Crystal & Space group & Case & Theory & Remark & Result \\
\hline
elemental silicon-I & - & (Al$_{\mathrm{Si}}$ + Al$_{\mathrm{Si}}$) complex, most stable configuration of each charge state & HSE06 & the pair may not be bound & isotropic elastic dipole in charge state -2 with the Fermi level at the VBM (positive for lattice expansion) 6.6 eV \\
B2 NiAl & Pm-3m & Ru on Ni's site & RPBE & not checked against measurements & diagonal component of the isotropic elastic dipole tensor, P$_{11}$ = P$_{22}$ = P$_{33}$ (positive for lattice expansion) 3.2 eV \\
zinc-blende GeSi & F-43m & point defect Ga$_{\mathrm{i}}$, atomically ordered alloy, minimum-energy site along the migration pathway & HSE06 & not checked against measurements & isotropic elastic dipole in charge state +1 with the Fermi level at the VBM (positive for lattice expansion) 9.7 eV \\
CsCl-type ruthenium monoaluminide & - & point defect Mg$_{\mathrm{Ru}}$ & PBEsol & not checked against measurements & diagonal component of the isotropic elastic dipole tensor, P$_{11}$ = P$_{22}$ = P$_{33}$ (positive for lattice expansion) 7.9 eV \\
Au & Fm-3m & Ag on Au's site & RPBE & the same calculation in PBEsol missed its lab check & diagonal component of the isotropic elastic dipole tensor, P$_{11}$ = P$_{22}$ = P$_{33}$ (positive for lattice expansion) 0.0 eV \\
germanium-I & - & point defect Ti$_{\mathrm{i}}$, most stable configuration of each charge state & HSE06 & - & isotropic elastic dipole in charge state +1 with the Fermi level at the VBM (positive for lattice expansion) 5.9 eV \\
3C-gallium monophosphide & - & point defect Na$_{\mathrm{i}}$, at the energy minimum of the migration path & PBEsol & a rival form or path lies close; not checked against measurements & isotropic elastic dipole in charge state +1 with the Fermi level at the VBM (positive for lattice expansion) 8.4 eV \\
beta-carborundum & - & point defect Mo$_{\mathrm{Si}}$, most stable configuration of each charge state & HSE06 & not checked against measurements & isotropic elastic dipole in charge state +2 with the Fermi level at the VBM (positive for lattice expansion) 7.0 eV \\
diamond (carbon) & - & point defect Ge$_{\mathrm{C}}$, most stable configuration of each charge state & r2SCAN & - & isotropic elastic dipole in charge state 0 (positive for lattice expansion) 31.1 eV \\